Simulation summary

We ran HSE06 on interstitial H at the (011) twin boundary in monoclinic HfO2 (charge number +1, interfacial solute concentration of one atom per 1.13 nm^2) (remark: not checked against measurements; no finite-size charge correction; the two grains differ in potential) and found that its E_seg at the most stable site, relative to a bulk HfO2 interstitial site (negative = bound) is -0.37 eV.